Computed values

Calculations on Li2CdTi6C3 (Cm, no. 8) with AM05 (remark: doubtful: it includes the strain energy of another functional's geometry) yield an energy of mixing from LiTi2C and CdTi2C in the R3m structure of -23.89 meV/atom. With MS2, we obtain for NaGeH (P21/m, no. 11) (remark: doubtful: it includes the strain energy of another functional's geometry) a formation energy of -0.14 eV/atom. Calculations on Ti2Ru (I4/mmm, no. 139) with PBEsol yield a volume of 14.8 Å³/atom. Calculations on CdSiP2 (I-42d) with HSE06 yield a calculated band gap of 2.04 eV. When it is measured, the band gap is 2.2 eV (chalcopyrite, 298 K).